formula; symmetry; system; theory; result
YAl3N4; Cm; vanadium replacing Al, ordered alloy, Wyckoff position 2a, coordinated by 4 N at an average distance of 1.95 Å; HSE06 hybrid DFT; "minimum V–N interatomic distance in charge state +2 1.74 Å; V off-site displacement, q = +2 0.05 Å; minimum V–N interatomic distance in charge state +1 1.81 Å; V off-site displacement, q = +1 0.06 Å; minimum V–N interatomic distance in charge state 0 1.93 Å; V off-site displacement, q = 0 0.10 Å"
BN; F-43m; vanadium (V, which isn't a vacancy) on B's site; HSE06 hybrid DFT; "minimum V–N interatomic distance in charge state -1 1.84 Å; V off-site displacement, q = -1 0.06 Å"